First-principles data

We ran r2SCAN on Cu₂BaO₂ (#69) and found that its hole mass in the heaviest direction is 3.72 mₑ, its density-of-states mass of the holes is 0.96 mₑ, its holes' distance to the next band at their edge is 1.08 eV and its holes' least distance to the next band, among the states near their edge is 1.00 eV.

We ran r2SCAN on Sr3PbO4 (Pm-3m) and found that its hole mass in the heaviest direction is 0.202 mₑ and its holes' distance to the next band at their edge is 2.75 eV.

We ran r2SCAN+rVV10 on Y₄N₂S₃ (#12) and found that its hole mass in the heaviest direction is 3.92 mₑ, its holes' distance to the next band at their edge is 0.88 eV, its electrons' least distance to the next band, among the states near their edge is 1.09 eV, its holes' least distance to the next band, among the states near their edge is 0.65 eV and its limited density-of-states mass of the electrons is 1.36 mₑ.

We ran r2SCAN+rVV10 on Zr₂HfCl₆ (#8) (remark: or more) and found that its hole mass in the heaviest direction is 50 mₑ.

We ran r2SCAN+rVV10 on TaIrSn (F-43m) and found that its hole mass in the heaviest direction is 0.758 mₑ, its holes' distance to the next band at their edge is 0.00 eV and its limited density-of-states mass of the electrons is 0.70 mₑ.

We ran r2SCAN on TeS2 (C2) and found that its hole mass in the heaviest direction is 1.19 mₑ, its least vertical distance from the holes' band to the next, near its edge is 0.89 eV and its electrons' least distance to the next band, among the states near their edge is 0.23 eV.

We ran r2SCAN+rVV10 on HgCsCl₃ (#139) and found that its hole mass in the heaviest direction is 0.69 mₑ, its holes' distance to the next band at their edge is 1.20 eV, its electrons' least distance to the next band, among the states near their edge is 4.27 eV, its holes' least distance to the next band, among the states near their edge is 0.87 eV, its greatest mass of either carrier in any direction is 0.73 mₑ and its greater of the two carriers' density-of-states masses is 1.51 mₑ.

We ran r2SCAN+rVV10 on Ag₂BaSe₂ (#62) and found that its hole mass in the heaviest direction is 2.05 mₑ, its holes' distance to the next band at their edge is 0.32 eV, its electrons' least distance to the next band, among the states near their edge is 0.93 eV, its holes' least distance to the next band, among the states near their edge is 0.13 eV, its distance from the electrons' edge to the other spin's is 0.00 eV and its distance from the holes' edge to the other spin's is 0.00 eV.

When AlYCaO₄ (#63) is calculated with r2SCAN (remark: or more), the hole mass in the heaviest direction is 50 mₑ.

We ran r2SCAN+rVV10 on RhOCl (#59) and found that its hole mass in the heaviest direction is 2.24 mₑ, its holes' distance to the next band at their edge is 0.80 eV, its electrons' least distance to the next band, among the states near their edge is 0.10 eV, its holes' least distance to the next band, among the states near their edge is 0.57 eV, its electron mass in the lightest direction within the layers is 0.34 mₑ and its ratio of the heaviest to the lightest electron mass within the layers is 4.8.

When α-NaFeO2-type BiKS₂ is calculated with r2SCAN, the hole mass in the heaviest direction is 26.327 mₑ, the holes' distance to the next band at their edge is 0.89 eV and the complexity factor of the electrons is 2.0.

When Ge₂P₂Se₆ (#148) is calculated with r2SCAN+rVV10, the hole mass in the heaviest direction is 1.00 mₑ, the holes' distance to the next band at their edge is 0.50 eV, the electrons' least distance to the next band, among the states near their edge is 0.97 eV, the holes' least distance to the next band, among the states near their edge is 0.33 eV, the distance from the electrons' edge to the other spin's is 0.00 eV and the distance from the holes' edge to the other spin's is 0.00 eV.

We ran r2SCAN on NbTaS₈ (#9) and found that its hole mass in the heaviest direction is 10.96 mₑ, its holes' distance to the next band at their edge is 1.13 eV, its electrons' least distance to the next band, among the states near their edge is 0.15 eV, its holes' least distance to the next band, among the states near their edge is 0.85 eV, its distance from the electrons' edge to the other spin's is 0.00 eV and its distance from the holes' edge to the other spin's is 0.00 eV.

We ran r2SCAN on NaMnSb (P4/nmm) and found that its hole mass in the heaviest direction is 4.89 mₑ, its density-of-states mass of the holes is 2.35 mₑ, its holes' distance to the next band at their edge is 0.00 eV and its holes' least distance to the next band, among the states near their edge is 0.00 eV.

When LiAsTe2 (R-3m) is calculated with r2SCAN, the hole mass in the heaviest direction is 0.71 mₑ, the holes' distance to the next band at their edge is 0.54 eV, the electrons' least distance to the next band, among the states near their edge is 0.52 eV, the holes' least distance to the next band, among the states near their edge is 0.32 eV, the distance from the electrons' edge to the other spin's is 0.00 eV and the distance from the holes' edge to the other spin's is 0.00 eV.

We ran a calculation of effective masses (r2SCAN on HSE06's structure, without spin-orbit coupling) on Ta₂MgK₂O₇ (#166) (remark: or more) and found that its hole mass in the heaviest direction is 50 mₑ.

When Sr₃H₄S₅ (#164) is calculated with r2SCAN+rVV10, the hole mass in the heaviest direction is 6.17 mₑ, the holes' distance to the next band at their edge is 0.00 eV, the electrons' least distance to the next band, among the states near their edge is 0.52 eV and the holes' least distance to the next band, among the states near their edge is 0.00 eV.

We ran r2SCAN on SrZrN2 (R-3m) and found that its hole mass in the heaviest direction is 1.10 mₑ, its holes' distance to the next band at their edge is 0.00 eV, its electrons' least distance to the next band, among the states near their edge is 4.24 eV and its holes' least distance to the next band, among the states near their edge is 0.00 eV.

When AgLuSe₂ (#113) is calculated with r2SCAN, the hole mass in the heaviest direction is 0.59 mₑ, the holes' distance to the next band at their edge is 0.52 eV, the electrons' least distance to the next band, among the states near their edge is 0.12 eV and the holes' least distance to the next band, among the states near their edge is 0.40 eV.

When anti-K2NiF4-type Ca₄Sb₂O is calculated with r2SCAN+rVV10, the hole mass in the heaviest direction is 0.65 mₑ, the holes' distance to the next band at their edge is 0.00 eV, the electrons' least distance to the next band, among the states near their edge is 0.52 eV, the holes' least distance to the next band, among the states near their edge is 0.00 eV, the distance from the electrons' edge to the other spin's is 0.00 eV and the distance from the holes' edge to the other spin's is 0.00 eV.

When defect chalcopyrite In₂ZnTe₄ is calculated with r2SCAN+rVV10, the hole mass in the heaviest direction is 0.57 mₑ, the holes' distance to the next band at their edge is 0.00 eV, the electrons' least distance to the next band, among the states near their edge is 0.30 eV, the holes' least distance to the next band, among the states near their edge is 0.00 eV, the distance from the electrons' edge to the other spin's is 0.00 eV and the distance from the holes' edge to the other spin's is 0.00 eV.

We ran r2SCAN on rock-salt CaTe (#225) and found that its hole mass in the heaviest direction is 0.611 mₑ, its holes' distance to the next band at their edge is 0.00 eV and its complexity factor of the electrons is 4.2.

We ran r2SCAN on K5Sb2I (I4/mcm) (remark: or more) and found that its hole mass in the heaviest direction is 50 mₑ.

When CdI2 (Pmma) is calculated with r2SCAN, the hole mass in the heaviest direction is 2.28 mₑ, the holes' distance to the next band at their edge is 0.19 eV, the electrons' least distance to the next band, among the states near their edge is 0.27 eV, the holes' least distance to the next band, among the states near their edge is 0.00 eV and the mean electron mass within the layers in r2SCAN is 0.48 mₑ.

We ran r2SCAN+rVV10 on SnRbIBr₂ (#127) and found that its hole mass in the heaviest direction is 0.19 mₑ, its holes' distance to the next band at their edge is 1.54 eV, its electrons' least distance to the next band, among the states near their edge is 0.50 eV, its holes' least distance to the next band, among the states near their edge is 1.42 eV, its distance from the electrons' edge to the other spin's is 0.00 eV and its distance from the holes' edge to the other spin's is 0.00 eV.

We ran r2SCAN on Sn₂InCl₅ (#140) and found that its hole mass in the heaviest direction is 4.53 mₑ, its density-of-states mass of the holes is 6.82 mₑ, its holes' distance to the next band at their edge is 0.10 eV, its holes' least distance to the next band, among the states near their edge is 0.00 eV, its ratio of the heavier carrier's mean mass to the lighter one's is 3.35 and its mean mass of the heavier carrier is 2.17 mₑ.

We ran r2SCAN on Ag2HgAl2Se5 (C2) and found that its hole mass in the heaviest direction is 2.58 mₑ, its density-of-states mass of the holes is 3.48 mₑ, its holes' distance to the next band at their edge is 0.13 eV and its holes' least distance to the next band, among the states near their edge is 0.07 eV.

We ran r2SCAN+rVV10 on SnCrTlS₄ (#6) and found that its hole mass in the heaviest direction is 3.57 mₑ, its holes' distance to the next band at their edge is 0.21 eV, its electrons' least distance to the next band, among the states near their edge is 0.91 eV and its holes' least distance to the next band, among the states near their edge is 0.02 eV.

We ran r2SCAN+rVV10 on Ga₄Mg₃Se₉ (#164) (remark: or more) and found that its hole mass in the heaviest direction is 50 mₑ.

We ran r2SCAN on TlMnF3 (Pm-3m) and found that its hole mass in the heaviest direction is 9.19 mₑ, its holes' distance to the next band at their edge is 0.00 eV, its electrons' least distance to the next band, among the states near their edge is 1.17 eV and its holes' least distance to the next band, among the states near their edge is 0.00 eV.

We ran r2SCAN on AlSr₂SbO₆ (#139) and found that its hole mass in the heaviest direction is 3.01 mₑ, its holes' distance to the next band at their edge is 0.00 eV, its electrons' least distance to the next band, among the states near their edge is 2.81 eV, its holes' least distance to the next band, among the states near their edge is 0.00 eV, its distance from the electrons' edge to the other spin's is 0.00 eV and its distance from the holes' edge to the other spin's is 0.00 eV.

When La₂CaS₄ (#122) is calculated with r2SCAN, the hole mass in the heaviest direction is 1.06 mₑ, the holes' distance to the next band at their edge is 0.00 eV, the electrons' least distance to the next band, among the states near their edge is 0.03 eV and the holes' least distance to the next band, among the states near their edge is 0.00 eV.